reaction Si3H8* → SiH3SiH2* + SiH3* on Mo/Si-terminated tetragonal MoSi2(110)
functional: rev-vdW-DF2
remark: this method missed its lab check; it probably has a faster way to split
apparent activation energy relative to the gas-phase reactant: -3.15 eV

bare W(110), MoCl5 adsorbed on a full inhibitor layer of tris(dimethylamino)(methyl)silane (bound by SiMe(NMe2)3 → SiC5H15N2* + C2H6N*; 1.3 per nm²), less one molecule per cell,, 1.48 nm² cell, gas at 10 Pa
functional: transition-state theory on r2SCAN+rVV10
remark: not checked against measurements; with estimated vibrations
log10 of the equilibrium fractional coverage by the intact molecule at 400 °C, ignoring reactions: 0.0